Simulation summary

KCu2TiCl8 [P-1]
functional: r²SCAN+U+rVV10
formation energy per atom: -1.37 eV/atom

KBiMgS3 [P2_1/m]
functional: r²SCAN+rVV10
formation energy per atom: -1.12 eV/atom